Simulation summary

1. CdHg2Zn2Se5 (R3m, no. 160): r²SCAN effective mass of electrons 0.04 m₀
2. Ba2Cd3AuGe4 (C222): GGA-PBEsol cell volume per atom 23.5 Å³ per atom
3. Cu2Al3 (P-3m1, no. 164), sheared by +1.2% between the [11-20] and [0001] axes: EAM (force field) total energy per atom referenced to zero strain 0.645 meV atom⁻¹, τ 1.256 GPa
4. Ca3W2As6 (I4/mmm): PET-OMat-S (machine-learned potential) (remark: without LO-TO splitting) ω_max(Γ) 318 1/cm
5. FeNiP (P4/nmm): SevenNet-l3i5 (machine-learned potential) GH 54.01 GPa, Hill-averaged Young's modulus 148.0 GPa, elastic stiffness c11 247.2 GPa, elastic stiffness c12 165.7 GPa, elastic stiffness c13 125.7 GPa, elastic stiffness c33 397.6 GPa
6. Ir2Co4AlGa5 (I4/mmm): HSE06 (remark: doubtful) ΔEf -0.39 eV atom⁻¹
7. Ga2AlNP2 (I-4m2, no. 119), uniaxially strained by -1.5% along [001]: PET-OMAD-S+D3(BJ) (machine-learned potential) total energy per atom referenced to zero strain 1.029 meV atom⁻¹, tension-positive uniaxial stress -1.304 GPa
8. W4SiC2P (P-6m2, no. 187), fixed Nb4SiC2P cell: r²SCAN mean nearest-neighbor separation 2.301 Å, average W-site bond length (3 nearest neighbors) 2.181 Å
9. Ca2NiPtGa (Imm2, no. 44): HSE06 electronic DOS in a window of about ±0.2 eV centered on the Fermi energy 0.352 states/eV per atom, GH 32.12 GPa, Hill-averaged Young's modulus 83.30 GPa, Poisson's ratio from the Hill-averaged bulk and shear moduli 0.297, longitudinal acoustic velocity (polycrystalline average) 4.120 km s⁻¹, polycrystalline shear wave velocity 2.216 km s⁻¹
10. La3LuO6 (P3m1, no. 156), pressurized to 20 GPa: HSE06+BSE n at 589 nm including e–h interaction 2.228
11. Ca2OBrI (C2/m, no. 12): SevenNet-l3i5 (machine-learned potential) lowest zone-center optical phonon frequency (negative if imaginary) 39.59 1/cm
12. CdZn3Se3Te (Cm, no. 8), uniaxially strained by +1.5% along [001]: HSE06 calculated VBM–CBM gap 1.23 eV
13. PbBr2 (lead bromide) (Fm-3m, no. 225): HSE06+BSE n at 589 nm including e–h interaction 2.698 [observed: PbBr2 (Pnma): refractive index 2.53 (white light)]
14. In2Al5As6Sb (R3m, no. 160), -1.5% equibiaxial strain in (0001): MACE-MPA-0+D3(BJ) (machine-learned potential) cell volume per atom 24.4 Å³ per atom
15. 1T-zirconium disulfide (P-3m1, no. 164): r2SCAN+D3(BJ) density ρ 3.782 g/cc, mean nearest-neighbor separation 2.563 Å, a-axis lattice constant 3.671 Å, c 5.844 Å, average Zr-site bond length (6 nearest neighbors) 2.563 Å [observed: density 3.82 g/cm³ (hexagonal, 298 K), a = 3.661 Å (CdI2 type)]
16. Ta6Cd3Ag (Amm2, no. 38): GGA-PBEsol ΔEf 0.15 eV atom⁻¹